Calculated properties

MoLa₃As₅ (P6₃/m)
functional: r2SCAN
ΔHf: -1.22 eV atom⁻¹